DFT results

- Fe-Co-Pt compound FeCo9Pt2 [P3m1, #156], (11-20) plane strained biaxially by +3%, remaining dimensions unchanged: HSE06 (remark: doubtful: the cells may be in different spin or electronic states, so their differences needn't come from the stated change) N(E) within ~0.4 eV of E_F 0.287 states/eV per atom, near-E_F spin polarization -18.37 %, maximum atom-resolved spin moment 3.190 μB